First-principles data

1. La2Pd2Al (201) surface (#15): r2SCAN meta-GGA surface energy 1.04 J/m2